First-principles data

crystal & system & theory & remark & work function of the bare surface [eV] \\
\hline
clean Cu(110) & ordered monolayer of the phosphonic acid C18H39O3P (R-PO(OH)2 → RPO3H* + ½ H2, R = octadecyl), 3.19 molecules per nm², 2 per cell & rev-vdW-DF2 & not checked against measurements & 4.73 \\
clean Ir(111) & ordered monolayer of the phosphonic acid C12H24F3O3P (R-PO(OH)2 → RPO3H* + ½ H2, R = 12,12,12-trifluorododecyl), 3.14 molecules per nm², 1 per cell & BEEF-vdW on rev-vdW-DF2 geometries & not checked against measurements & 5.72 \\
clean Mo(110) & ordered monolayer of the carboxylic acid C7H5F9O2 (R-COOH → RCOO* + ½ H2, R = 1H,1H,2H,2H-perfluorohexyl), 3.58 molecules per nm², 1 per cell & r2SCAN+rVV10 on rev-vdW-DF2 geometries & not checked against measurements & 4.76 \\
uncoated NiAl(110) substrate & ordered monolayer of the amine C6H7N (R-NH2 → RNH2*, R = phenyl), 4.33 molecules per nm², 2 per cell & optB88-vdW on rev-vdW-DF2 geometries & not checked against measurements; noisy by about 0.05 eV & 4.88 \\
uncovered β-Mo2N (001) surface & ordered monolayer of the phosphonic acid C6H7O3P (R-PO(OH)2 → RPO3H* + ½ H2, R = phenyl), 3.69 molecules per nm², 2 per cell & optB88-vdW on rev-vdW-DF2 geometries & not checked against measurements; r2SCAN+rVV10's magnetism here may be an artefact; noisy by about 0.05 eV & 4.15 \\
uncoated RuAl(110) substrate & ordered monolayer of the sulfonic acid C4H10O3S (R-SO3H → RSO3* + ½ H2, R = butyl), 3.99 molecules per nm², 1 per cell & optB88-vdW on rev-vdW-DF2 geometries & not checked against measurements; r2SCAN+rVV10's magnetism here may be an artefact; noisy by about 0.05 eV & 4.92 \\
bare Ni(111) & ordered monolayer of C6H6O (R-OH → RO* + ½ H2, R = phenyl), 4.81 molecules per nm², 2 per cell & optB88-vdW on rev-vdW-DF2 geometries & not checked against measurements; noisy by about 0.05 eV & 5.38 \\
uncoated RuO2(110) substrate & ordered monolayer of C6H6O (R-OH → RO* + H*, R = phenyl, H* on a surface anion), 3.4 molecules per nm², 2 per cell & r2SCAN+rVV10 on rev-vdW-DF2 geometries & not checked against measurements; r2SCAN+rVV10's magnetism here may be an artefact & 5.62 \\
clean Ta-terminated θ-TaN(0001) & ordered monolayer of the thiol C12H26S (R-SH → RS* + ½ H2, R = dodecyl), 4.48 molecules per nm², 1 per cell & optB88-vdW on rev-vdW-DF2 geometries & not checked against measurements; noisy by about 0.05 eV & 5.27 \\
clean Al(111) & ordered monolayer of the phosphonic acid C12H24F3O3P (R-PO(OH)2 → RPO3H* + ½ H2, R = 12,12,12-trifluorododecyl), 4.84 molecules per nm², 1 per cell & rev-vdW-DF2 & not checked against measurements & 4.32 \\
clean Nb(110) & ordered monolayer of the phosphonic acid C12H27O3P (R-PO(OH)2 → RPO3H* + ½ H2, R = dodecyl), 5.21 molecules per nm², 2 per cell & optB88-vdW on rev-vdW-DF2 geometries & not checked against measurements; noisy by about 0.05 eV & 4.70 \\
clean Ti(0001) & ordered monolayer of the amine C12H27N (R-NH2 → RNH2*, R = dodecyl), 3.85 molecules per nm², 2 per cell & r2SCAN+rVV10 on rev-vdW-DF2 geometries & not checked against measurements; r2SCAN+rVV10's magnetism here may be an artefact & 4.62 \\